{"compound": "surface reaction HCOOH* → COOH* + H* over Ir(111) in the presence of 3.1 adsorbed acac groups per nm²", "system": "1.61 nm² cell, acac: acetylacetonate", "method": "optB88-vdW//rev-vdW-DF2", "remark": "the same calculation in rev-vdW-DF2 missed its lab check on clean surfaces' barriers; the layer has a lower arrangement that the search missed; counts from the reactant's rearranged layer; the top may be too high, as its layer is in a higher form than the reactant's; the search may have missed a lower arrangement of the layer; it binds differently on the clean surface; the clean surface's cell may differ in width", "energy of the transition state less that on the clean surface, both relative to the gas [eV]": 0.23}
{"compound": "amorphous InGaZnO4", "system": "Ga atom (bonded to 5 O; to 4 O without the defect; 2.65 Å from the defect) at interstitial H (charge +1; as a hydroxyl; nearest metals Ga at 2.6 Å, In at 2.7 Å, In at 2.7 Å, Ga at 3.0 Å and Zn at 3.4 Å)", "method": "LAK on r²SCAN geometries", "remark": "such values missed their lab check; a learned potential made the glass; includes a lasting rearrangement of the glass", "quadrupole coupling C_Q of ⁷¹Ga [MHz]": -24.6}